| formula | space group | experiment | method | result |
|---|---|---|---|---|
| α-lithium iron(II) phosphate | - | density 3.44 g/cm³ | r2SCAN+rVV10 | density 3.69 g/cm³; energy above competing phases 5 meV/atom; cohesive energy 5.32 eV/atom |
| Zr4PdSi | P4/mcc | - | r2SCAN | density 6.97 g/cm³; energy above competing phases 32 meV/atom; cohesive energy 5.88 eV/atom; states at Fermi level 0.64 per eV per atom |
| praseodymium lutetium selenide PrLuSe<sub>3</sub> | Cmcm, #63 | - | r2SCAN+rVV10 | density 7.06 g/cm³; energy above competing phases -8 meV/atom |
| Bi2AlS4Br | C2/m | - | r2SCAN+D4 | density 5.65 g/cm³; energy above competing phases 18 meV/atom |
| Hf3Se2 | I4/mmm | - | r2SCAN+D4 | density 10.73 g/cm³; energy above competing phases 30 meV/atom; states at Fermi level 0.29 per eV per atom |
| Zr<sub>2</sub>PI<sub>2</sub> | P-3m1, #164 | - | r2SCAN+D4 | density 5.74 g/cm³; energy above competing phases -46 meV/atom; states at Fermi level 0.23 per eV per atom |
| NaGe<sub>3</sub>Te<sub>4</sub> | Cmmm, #65 | - | r2SCAN+rVV10 | density 5.86 g/cm³; energy above competing phases 84 meV/atom; cohesive energy 3.12 eV/atom; states at Fermi level 0.41 per eV per atom |
| cesium silver bismuth sulfide CsAg<sub>2</sub>BiS<sub>3</sub> | P2<sub>1</sub>/c, #14 | - | r2SCAN+rVV10 | density 5.92 g/cm³; energy above competing phases -1 meV/atom; cohesive energy 3.29 eV/atom |
| praseodymium nickel germanide PrNiGe<sub>2</sub> | Cmcm, #63 | - | r2SCAN | density 7.61 g/cm³; energy above competing phases -37 meV/atom; states at Fermi level 0.43 per eV per atom |
| sodium nickel hydride Na<sub>2</sub>NiH<sub>4</sub> | I4/mmm, #139 | - | r2SCAN | density 2.67 g/cm³; energy above competing phases -2 meV/atom; cohesive energy 2.56 eV/atom |
| pyrite platinum dinitride | - | - | r2SCAN+rVV10 | density 13.33 g/cm³; energy above competing phases 299 meV/atom; cohesive energy 4.97 eV/atom |
| cubic PrRh2Pb | Fm-3m | - | r2SCAN | density 11.42 g/cm³; energy above competing phases 113 meV/atom; states at Fermi level 0.64 per eV per atom |